DFT results

r2SCAN gives an Y substitutional on Ge in zinc-blende Ge$_{0.5}$Si$_{0.5}$ (F$\bar{4}$3m) (remark: this charge state isn't settled) a distance from the Y atom to its nearest neighbour, Si (charge +1) of 2.71 Å and a displacement of the Y atom from the lattice site (charge +1) of 1.14 Å.